Task: estimate the r2SCAN+rVV10 result for cubic BeS (110) deposited on trigonal AlAsO4 (01-12).
Answer: minimum atom–atom distance between film and substrate 1.44 Å

Q: What does r2SCAN+rVV10 give for Cmcm Gd3NbO7(100) on F-43m InP(110)?
A: The work of separation is 1.19 J m⁻² and the minimum atom–atom distance between film and substrate is 2.08 Å.